DFT results

carbon (space group Fd-3m), boron on a lattice site neighboring magnesium on a lattice site, charge 0, spin 1/2, about Cs symmetry, nucleus: C with 4 C at 1.53 to 1.55 Å, 2.33 Å from the atom with the most spin by DD-PBE0 on HSE06 geometries -> isotropic ¹³C hyperfine coupling constant 26.4 MHz, anisotropic ¹³C HFC A_aniso (A∥ = A_iso + 2A_aniso) 4.91 MHz, net spin within the atom's Voronoi cell 0.036 electrons
zinc-blende silicon carbide, phosphorus substitutional on silicon neighboring a missing carbon atom, 3C polytype, charge +2, spin 1/2, about C3v symmetry, nucleus: C with 4 Si at 1.84 to 1.91 Å, 4.87 Å from the atom with the most spin, mean of 3 alike by DFT-HSE06 -> isotropic ¹³C hyperfine coupling constant 9.60 MHz, anisotropic ¹³C HFC A_aniso (A∥ = A_iso + 2A_aniso) 3.41 MHz, net spin within the atom's Voronoi cell 0.032 electrons, site-projected net spin of s character (PAW sphere) 0.002 electrons, p-orbital spin population in the atom's PAW sphere 0.017 electrons